DFT results

Ti2SnS6 in P-3m1, #164 / rVV10 / computed band gap: 0.23 eV
BaTiAs2 in P6_3/mmc, #194, +1.2% biaxial strain in the (0001) plane / PBEsol (remark: without LO-TO splitting) / highest Γ-point phonon frequency: 247 1/cm
Co5SbTe2 in I4/mmm, #139 / r²SCAN+rVV10 / lowest optical phonon frequency at Γ (imaginary shown as negative): 81.78 1/cm
TiNbCAs in P-6m2, #187 / PET-OMat-S (machine-learned potential) / GH: 111.2 GPa / Hill Young's modulus EH: 277.0 GPa / C11: 295.8 GPa / C12: 102.3 GPa / C13: 137.0 GPa / C33: 289.9 GPa